DFT results

Crystal	Case	Theory	Combined contribution of all carbon atoms to the net spin magnetisation [electrons]	Combined contribution of all silicon atoms to the net spin magnetisation [electrons]	Combined contribution of all titanium atoms to the net spin magnetisation [electrons]
4H-SiC	titanium in an interstitial position, 4H, q = +1, S = 3/2, approx. C_3v	DD-PBE0 on HSE06 geometries	0.76	0.76	1.48